DFT results

amorphous SiO2 with 4.1 OH/nm², reaction O-H* + HfCl4 → O-HfCl3* + HCl at a full inhibitor layer of 1,2,4-triazole (bound by triazole + OH* → C2H2N3* + H2O; 3.4 per nm²), less one molecule per cell,, 1.45 nm² of surface per supercell / rev-vdW-DF2//r2SCAN+rVV10 (remark: not checked against measurements; one patch of a glass that a learned potential made; the slab has a lower form) / transition-state energy referenced to the reactants at infinite separation -0.71 eV / activation barrier from the adsorbed state 0.75 eV / ΔE_TS, inhibited minus uninhibited surface, each at its best site -0.24 eV / adsorbed-product state energy with respect to the isolated reactants -1.28 eV / ΔE, separated reactants → separated products -0.88 eV